Computed values

| compound | symmetry | case | method | remark | result |
|---|---|---|---|---|---|
| the reaction CH2C(CH)N* → CH2CCH* + N* on Al-terminated θ-CuAl2(001) | - | - | rev-vdW-DF2 | not checked against measurements; the surface itself rearranges | reaction energy (each species adsorbed separately) -0.63 eV |
| S at the Σ19 (116)[1-10] symmetric tilt grain boundary in bcc Mo | - | interstitial, 3.27 solute atoms per nm² | r²SCAN + Landauer transport | this method missed its lab check on pure metals' clean boundaries; the solute changed the boundary's structure; may not be converged | specific resistance added to the clean boundary's 0.33 fΩ m²; specific resistance 1.18 fΩ m²; mean electron reflection probability 59.4 %; Landauer conductance per area 0.5030 ×10¹⁵ S/m² |
| InGaZnO4 quenched into the amorphous state at 3 K ps⁻¹ | - | O atom (bonded to 1 In and 3 Zn; 3.76 Å from the defect) at interstitial H (charge -1; as a hydroxyl; nearest metals Ga at 2.4 Å, Ga at 2.5 Å, Zn at 2.5 Å, Ga at 2.8 Å and In at 2.8 Å) | HSE06 on r²SCAN geometries | such values missed their lab check; a learned potential made the glass; the structure isn't a minimum in HSE06; metals trap two of the electrons, and in HSE06 such forms are almost never as stable as charge +1; includes a lasting rearrangement of the glass | quadrupole coupling C_Q of ¹⁷O -2.66 MHz |
| α-quartz SiO2(0001) at a coverage of 9.7 F nm⁻² | - | etch step (*O)SiF3 + HCl(g) → *OH + SiClF3(g) (HCl breaking the last Si-O back bond; once the site has reacted with 1 HF), cell area 1.44 nm² | r²SCAN+rVV10 | one edge is a state of the slab's back | lowest unoccupied level of the slab (after the step, with any gaseous product gone, relative to vacuum) -2.67 eV |
| gas-phase reaction Mo(NtBu)2(NMe2)2 → Mo(NtBu)2H(NMe2) + MeN=CH2 | - | - | ωB97M-V//PBE0-D3(BJ) | not checked against measurements | activation enthalpy at 298 K (one step) 182.9 kJ/mol; Gibbs energy of activation at 298 K and 1 bar (one step) 188 kJ/mol; Gibbs energy of activation at 500 K and 1 bar (one step) 190 kJ/mol; Gibbs energy of activation at 700 K and 1 bar (one step) 192 kJ/mol |
| zinc-blende AlAs | F-43m | Au on Al's site, with the pure elements as reservoirs | r²SCAN with HSE06 band edges | not checked against measurements | formation energy with Fermi level in mid gap 2.80 eV; most stable charge with Fermi level in mid gap -1 e |
| gas-phase dissociation Ti(C5Me5)(OMe) → Ti(C5Me5) + OCH3 | - | - | B2GP-PLYP-D3(BJ)//ωB97X-D3(BJ) | not checked against measurements; a ground state's spin is unsure | bond dissociation energy at 0 K 5.10 eV |
| gaseous SnMe2F | - | name: fluorodimethyltin | ωB97X-D3(BJ) | - | Sn-C distance (center to ligand) 2.149 Å; Sn-F distance 1.949 Å; C-Sn-C angle 113 degrees; C-Sn-F angle 102 degrees |
| Σ59 (7-13)[11-2] symmetric tilt grain boundary in rock-salt TaC | - | - | DFT (r2SCAN) | not checked against measurements | grain boundary energy 2.352 J/m²; excess volume per area 0.49 Å |
| the first intermediate in the aqueous cleavage of the Si-F bond of SiF3-F by HO2⁻ (keeping its O-O bond) | - | 3 further explicit waters, etchant at 1 mol/L, associative path; at this point: adduct | B3LYP-D4/C-PCM | - | Si-F distance (bond to the leaving group) 1.682 Å; Si-O distance (new bond) 1.706 Å; angle between the new bond and the bond to the leaving group 85 degrees |
| initially bare W(110), after adsorbing 14.2 Cl per nm² | - | reaction Cl(g) → Cl(surface), 0.85 nm² cell | rev-vdW-DF2//r²SCAN+rVV10 | r2SCAN+rVV10 missed its lab check; a rebuilt layer, which a real surface needn't reach | mean reaction energy (from zero up to this coverage) -3.39 eV |
| amorphous InGaZnO_x (In/Ga/Zn molar ratio 1/3/2) | - | O atom (bonded to 3 Ga and 1 Zn; to 2 Ga and 1 Zn without the defect; 3.16 Å from the defect) at an O vacancy holding one H (charge +1; as H on metal; the missing O was bonded to 1 In and 2 Ga; nearest metals Ga at 1.8 Å, In at 2.1 Å, Ga at 2.8 Å, Ga at 3.2 Å and Ga at 3.2 Å) | LAK on r²SCAN geometries | such values missed their lab check; a learned potential made the glass; the sign means little, as η is near 1 | quadrupole coupling C_Q of ¹⁷O -3.65 MHz |
| amorphous InGaZnO_x (In/Ga/Zn molar ratio 10/1/1) | - | O atom (bonded to 2 In and 1 Ga; 1.62 Å from the defect) at interstitial H (charge +1; as a hydroxyl; nearest metals Zn at 2.4 Å, In at 2.6 Å, Ga at 2.6 Å, In at 2.7 Å and In at 2.8 Å) | DFT (r2SCAN) | not checked against measurements; a learned potential made the glass; without the cell's charged background, about 0.2 eV higher per unit of positive charge; with the core hole its sign may differ | initial-state O 1s binding-energy shift (relative to its element's mean in the defect-free film) 0.43 eV; initial-state O 1s binding-energy shift (relative to the same atom without the defect) 0.44 eV |
| perovskite SrHfO3 supercell of 8 formula units with 2 Hf replaced by Ta and 1 Sr removed | - | energetically preferred among sampled configurations, mechanically free, P1 structure | HSE06 on r²SCAN+rVV10 geometries | not checked against measurements | calculated band gap 5.19 eV |
| amorphous Ga2O3 (a-Ga2O3) | - | O atom (bonded to 3 Ga; 3.53 Å from the defect) at an O vacancy (charge +2; the missing O was bonded to 4 Ga; nearest metals Ga at 1.9 Å, Ga at 2.1 Å, Ga at 2.4 Å, Ga at 2.6 Å and Ga at 3.1 Å) | DFT (r2SCAN) | such values missed their lab check; a learned potential made the glass | quadrupole coupling C_Q of ¹⁷O 6.11 MHz; field-gradient asymmetry η 0.57 |
| elementary step Al(C2H5)2I* → Al(C2H5)I* + C2H5* on Al3Sc(111) with mixed Al/Sc termination | - | - | rev-vdW-DF2 | this method puts whole depositions too far uphill; an adsorbate has partly split | reaction energy (each species adsorbed separately) 0.08 eV |
| one added water molecule (whole or as two hydroxyls) in amorphous In-Ga oxide (In:Ga = 2:1) | - | at a site beside a void where it rests at charge 0 as two hydroxyls, with O bonded to Ga at 1.86 Å, In at 2.16 Å, and O bonded to Ga at 1.87 Å, In at 2.17 Å | hybrid DFT (HSE06) | a learned potential made the glass; not checked against measurements, and a related check on crystals missed; one site in one model | energy as two hydroxyls less that as the whole molecule -0.75 eV |
| isolated Rh adatom on the bare AlN(10-10) surface | - | - | r²SCAN+rVV10 | this method missed its lab check on metal adatoms | adsorption energy from the free atom (negative if bound) -3.366 eV |
| iridium thermal ALD on the Ir(211) surface by alternating Ir(CH2CHCH2)3 and O3 pulses | - | doses: 10 Pa for 2 s then 100 Pa for 10 s, with 5 s purges | a mean-field microkinetic model on rev-vdW-DF2 (worse than guessing on published processes) | this model missed its lab check; every site acts as a step edge in the model; the precursor already loosens a ligand as it lands; the model has no sink for the precursor's carbon, so any that stays limits growth; saturation is unsure, as dense layers rebuild the surface; no growth of Ir, with solid IrO2 favoured; that may be false, as this functional puts deposition too far uphill; may be a numerical spike | net Ir growth per cycle (100 °C) 0.00 atoms/nm² |
| bare Ru(0001) | - | C atom (in C10H9Ru; bonded to 2 C and Ru, and to Ru of the surface) of reacted RuCp2 (split into C10H9Ru (on Ru) and H (on Ru)), coverage 0.99 per nm² | r²SCAN ΔSCF on r²SCAN+rVV10 geometries | its lab check passed, but had no case like this; other products may be lower | core-level C 1s binding energy (from the Fermi level, calibrated to one measured line) 284.20 eV |
| amorphous InGaZnO_x (In/Ga/Zn molar ratio 1/1/4) | - | O atom (bonded to 2 In and 2 Zn; 3.52 Å from the defect) at interstitial H (charge -1; as a hydroxyl; nearest metals Zn at 2.2 Å, Zn at 2.7 Å, In at 2.7 Å, Zn at 2.7 Å and Zn at 2.8 Å) | DFT (r2SCAN) | such values missed their lab check; a learned potential made the glass; it may ionize in a larger cell; metals trap two of the electrons, and in HSE06 such forms are almost never as stable as charge +1 | quadrupole coupling C_Q of ¹⁷O -3.02 MHz; field-gradient asymmetry η 0.73 |
| wz-Al0.67Sc0.33N with Si and compensating vacancies on 12.5% and 4.17% of the cation lattice sites, respectively | - | σ = 0, single SQS configuration, Al24Sc16Si6N48 | r²SCAN+rVV10 | - | effective coordination number of Al 3.9; mean bond length of Al 1.901 Å; effective coordination number of Sc 4.0; mean bond length of Sc 2.076 Å; effective coordination number of Si 3.9; mean bond length of Si 1.769 Å |
| α-tin monoxide | P4/nmm, no. 129 | hydrogen interstitial, net charge +1 e | DFT (r2SCAN) | such values missed their lab check, which had only other elements | initial-state Sn 3d binding-energy shift from the perfect crystal (mean over 3 atoms 2.5 Å from the defect's centre) 0.19 eV; initial-state Sn 3d binding-energy shift from the perfect crystal (one atom 2.6 Å from the defect's centre) 0.30 eV; initial-state Sn 3d binding-energy shift from the perfect crystal (mean over 2 atoms 3.3 Å from the defect's centre) 0.17 eV; initial-state Sn 3d binding-energy shift from the perfect crystal (one atom 3.8 Å from the defect's centre) 0.11 eV; initial-state Sn 3d binding-energy shift from the perfect crystal (one atom 4.1 Å from the defect's centre) 0.41 eV |
| the gas-phase ion-pair formation e⁻ + YOF → YF⁺ + O⁻ + e⁻ | - | - | CCSD(T)//ωB97X-D3(BJ) | not checked against measurements | thermochemical threshold energy at 0 K 11.33 eV |